DFT results

DFT-PBEsol gives Rb2SnBr2Cl4 (I4/mmm) a static dielectric constant of 8.9.
DFT-PBEsol gives ordered Rb0.5K0.5AuS (Amm2) a static dielectric constant of 9.8.
DFT-PBEsol gives Pb2CN2BrCl (Cm) a static dielectric constant of 22.6.
DFT-PBEsol gives CaZnSi2N4 (I-4) a static dielectric constant of 12.2.
DFT-PBEsol gives IrPTe (P21/c) (remark: doubtful) a static dielectric constant of 23.6.
DFT-PBEsol gives alpha-BiB3O6 a static dielectric constant of 8.5. Experiment gives it a static permittivity of 12 (α, single crystal, 298 K, component eps11, constant stress).
DFT-PBEsol predicts that Y2VAsO8 (I-4m2) has a static dielectric constant of 10.6.
DFT-PBEsol predicts that La3BiO3 (C2/m) (remark: doubtful) has a static dielectric constant of 30.5.